ScAl2N3 (space group #62) by r²SCAN -> theoretical electronic band gap 2.04 eV